First-principles data

| Compound | Space group | Method | Direct optical absorption onset E_onset at 10 μm⁻¹ [eV] | α_dir(589 nm) [per μm] | Ideal solar cell efficiency η (thickness L = 0.5 μm, direct absorption) [%] |
|---|---|---|---|---|---|
| Fr₂NaCeBr₆ | Fm-3m | r2SCAN+U shifted to the HSE06 gap | 7.22 | 0.00 | 0.0 |
| Rb₆BaI₈ | Fm-3m | r2SCAN shifted to the HSE06 gap + spin-orbit coupling | 5.27 | 0.00 | 0.0 |